Calculated properties

compound & symmetry & case & method & remark & result & measured \\
\hline
cubic In$_4$AsBi$_3$ & P$\bar{4}$3m, no. 215 & lattice fixed to that of Ga$_4$AsBi$_3$ & HSE06 & - & average DOS within approximately ±0.2 eV of the Fermi level 0.010 states/eV per atom & - \\
tetragonal CoPdCu$_2$N & P4/mmm, no. 123 & - & SCAN+rVV10 & doubtful & average DOS within approximately ±0.2 eV of the Fermi level 0.634 states/eV per atom & - \\
TiAu5 & P-62m & on the lattice of ScAu5 & revTPSS & doubtful: the average over energy may be far from the value at the Fermi level itself, and can even change the other way & average DOS within approximately ±0.2 eV of the Fermi level 0.689 states/eV per atom & - \\
rhombohedral SnSiC$_3$ & R$\bar{3}$m, no. 166 & - & HSE06 & - & average DOS within approximately ±0.2 eV of the Fermi level 0.087 states/eV per atom & - \\
Ga3AlN3As & P3m1 & +1.2% shear strain between [1-100] and [11-20] & r2SCAN & - & average DOS within approximately ±0.2 eV of the Fermi level 0.107 states/eV per atom; E$_{strain}$ 0.291 meV atom⁻¹; shear stress component 0.737 GPa & - \\
cubic CoIn & Pm$\bar{3}$m, no. 221 & - & AM05 & - & average DOS within approximately ±0.2 eV of the Fermi level 0.745 states/eV per atom; mean carrier speed at the Fermi energy 3.050 10⁵ m/s; spin polarization near the Fermi level 28.74 %; largest local spin magnetic moment μ$_{spin}$ 0.264 μB & - \\
orthorhombic HfNbPd$_4$ & Pmmm, no. 47 & lattice fixed to that of TaNbPd$_4$ & r2SCAN+SOC & - & average DOS within approximately ±0.2 eV of the Fermi level 0.596 states/eV per atom & - \\
trigonal ordered CGe$_{0.5}$Si$_{2.5}$ & P3m1, no. 156 & - & HSE06 & - & average DOS within approximately ±0.2 eV of the Fermi level 0.100 states/eV per atom & - \\
CdO & Fm-3m & -1.5% biaxial strain in the (110) plane & rev-vdW-DF2 & - & average DOS within approximately ±0.2 eV of the Fermi level 0.221 states/eV per atom; mean carrier speed at the Fermi energy 2.234 10⁵ m/s; E$_{strain}$ 3.655 meV atom⁻¹; average in-plane stress (σ$_{xx}$ + σ$_{yy}$)/2 (tensile > 0) -2.939 GPa & - \\
cubic HfRe & Pm$\bar{3}$m, no. 221 & - & vdW-DF3-opt2 & - & average DOS within approximately ±0.2 eV of the Fermi level 0.707 states/eV per atom; mean carrier speed at the Fermi energy 6.983 10⁵ m/s; Hill shear modulus 84.40 GPa; E$_{Hill}$ 224.1 GPa; C11 339.4 GPa; C12 155.7 GPa & - \\
tetragonal Au$_3$GaSb$_2$ & I4/mmm, no. 139 & - & SG4 & - & average DOS within approximately ±0.2 eV of the Fermi level 0.380 states/eV per atom & - \\
CuAl2-type Ta$_2$Ni & I4/mcm, no. 140 & -1% (100) biaxial strain & r2SCAN & - & average DOS within approximately ±0.2 eV of the Fermi level 0.859 states/eV per atom; E$_{strain}$ 3.680 meV atom⁻¹; average in-plane stress (σ$_{xx}$ + σ$_{yy}$)/2 (tensile > 0) -3.852 GPa & - \\
tetragonal CaMg$_3$Au$_4$ & P4/mmm, no. 123 & - & BEEF-vdW & - & average DOS within approximately ±0.2 eV of the Fermi level 0.343 states/eV per atom & - \\
monoclinic InAgAs$_2$ & P2/m, no. 10 & - & optB88-vdW & - & average DOS within approximately ±0.2 eV of the Fermi level 0.401 states/eV per atom & - \\
tetragonal VCuZn$_6$ & P4/mmm, no. 123 & - & TASK & - & average DOS within approximately ±0.2 eV of the Fermi level 0.355 states/eV per atom & - \\
tetragonal BaSr$_2$Y & P4/mmm, no. 123 & - & PBEsol & - & average DOS within approximately ±0.2 eV of the Fermi level 1.369 states/eV per atom; mean carrier speed at the Fermi energy 1.863 10⁵ m/s; Hill shear modulus 8.68 GPa; E$_{Hill}$ 21.88 GPa; C11 27.30 GPa; C12 8.39 GPa & - \\
trigonal La$_3$P$_2$S & P$\bar{3}$m1, no. 164 & - & r2SCAN & - & average DOS within approximately ±0.2 eV of the Fermi level 0.302 states/eV per atom; unscreened plasma energy averaged over polarisation directions 3.616 eV; ab-plane unscreened plasma frequency 3.773 eV; Drude plasma energy ħω_p along the c axis 3.279 eV; ρ$_{0λ}$ averaged over transport directions 25.73 10⁻¹⁶ Ω m²; resistivity–mean free path product in the basal plane 23.93 10⁻¹⁶ Ω m² & - \\
W4AuSnC2 & P-6m2 & - & rVV10 & - & average DOS within approximately ±0.2 eV of the Fermi level 0.795 states/eV per atom & - \\
AuCu3Zn4 & P4/mmm & +3% shear strain between [100] and [001] & PBEsol & - & average DOS within approximately ±0.2 eV of the Fermi level 0.253 states/eV per atom; E$_{strain}$ 3.408 meV atom⁻¹; shear stress component 2.666 GPa & - \\
rhombohedral LaFeO$_3$ & - & - & vdW-DF-cx & - & average DOS within approximately ±0.2 eV of the Fermi level 0.535 states/eV per atom; spin polarization near the Fermi level -64.49 %; largest local spin magnetic moment μ$_{spin}$ 2.543 μB & LaFeO3 (orthorhombic perovskite, Pnma): ordered moment 4.4 μB (for Fe, neutron diffraction) \\
hexagonal Sc$_2$Ni$_2$Te & P$\bar{6}$m2, no. 187 & - & r2SCAN & - & average DOS within approximately ±0.2 eV of the Fermi level 1.109 states/eV per atom; Hill shear modulus 8.66 GPa; E$_{Hill}$ 25.18 GPa; C11 117.3 GPa; C12 100.1 GPa; C13 62.79 GPa & - \\
tetragonal HfRu$_2$Si$_2$ & I4/mmm, no. 139 & lattice fixed to that of HfNi$_2$Si$_2$ & LDA & - & average DOS within approximately ±0.2 eV of the Fermi level 0.627 states/eV per atom & - \\
tetragonal In$_2$GaAsBi$_2$ & I$\bar{4}$m2, no. 119 & - & optB86b-vdW & - & average DOS within approximately ±0.2 eV of the Fermi level 0.108 states/eV per atom & - \\
hexagonal LuYPd$_4$Al$_2$ & P$\bar{6}$m2, no. 187 & - & PBEsol & - & average DOS within approximately ±0.2 eV of the Fermi level 0.573 states/eV per atom; Hill shear modulus 42.10 GPa; E$_{Hill}$ 113.2 GPa; C11 187.0 GPa; C12 106.0 GPa; C13 84.28 GPa & - \\